Simulation summary

We ran DFT-PBEsol on CuZn2Ge [Pmm2] and found that its minimum optical phonon frequency ω_min at the Γ point (imaginary modes negative) is 56.92 cm-1.